formula, symmetry, case, theory, result
monoclinic Zn5HgO6, "C2/m, no. 12", -, GGA-PBEsol, calculated energy gap 0.00 eV
rhombohedral LiFeF6, "R-3, no. 148", shear strain of +5.4% between the [0001] and [11-20] directions, PBEsol0, maximum atom-resolved spin moment 2.549 μ_B; strain energy Es 1.993 meV/atom; shear stress σs 1.000 GPa
cubic BeZn3Te4, "P-43m, no. 215", under biaxial strain of -0.75% in the (111) plane, GGA-PBEsol, calculated min. direct gap 1.794 eV
trigonal ZrGe2O6, "P-31m, no. 162", -, GGA-PBEsol, elastic stiffness coefficient c33 307.5 GPa; elastic stiffness coefficient c44 144.3 GPa; Poisson's ratio (Voigt–Reuss–Hill average) 0.277; polycrystalline longitudinal elastic wave velocity vl 8.076 km s⁻¹; isotropic aggregate VS 4.487 km s⁻¹; θD from elastic constants 679.8 K